Calculations on Sr2CoWS6 [Fm-3m] with vdW-DF2 yield a net spin moment of 0.2 Bohr magnetons per atom.
With GGA-PBE, we obtain for TaMoO4 [P2_1/c] a net spin moment of 0.5 Bohr magnetons per atom.
With GGA-PBEsol, we obtain for a 2D slab of NiO (nickel monoxide) (+1.2% uniaxial strain in its plane, at right angles to a shortest lattice vector) a net spin moment of 0.5 Bohr magnetons per atom.
With GGA-PBEsol, we obtain for Mo2NiCo [P3m1] a net spin moment of 0.2 Bohr magnetons per atom.